When the (001) surface of β-tin Si (I41/amd) (10.6 Å film) is calculated with PBEsol, the mean distance to the nearest neighbour is 2.436 Å, the distance between the film's outermost nuclei is 9.265 Å and the shortest distance between two atoms is 2.425 Å.